First-principles data

formula, system, theory, result
first reaction intermediate as aqueous Br2 oxidizes the In-N bond of InCl2(H2O)-NH2 (an InN cluster model), "3 further explicit waters, etchant at 1 mol/L, multistep oxidation; at this point: with the bond whole and no new group other than water on the metal", B3LYP-D4/C-PCM, In-N distance (bond to the leaving group) 2.262 Å
TS2 for In–N cleavage in InF2(H2O)-NHIn(OH)2(H2O) (InN cluster model) by F⁻ in water, "3 further explicit waters, etchant at 1 mol/L, a path on which the metal first binds the new group; at this point: In-N breaks", B3LYP-D4/C-PCM, In-N distance (bond to the leaving group) 3.082 Å; magnitude of the imaginary frequency 106 cm-1